[PBEsol+D3(BJ)] Ge2 S4 Si1 Sn1 Te4 (space group P2) (remark: doubtful: it includes the strain energy of another functional's geometry): excess enthalpy over a mechanical mixture of P-4 SnGe2SiTe8 and P-4 SnGe2SiS8 = 33.96 meV atom⁻¹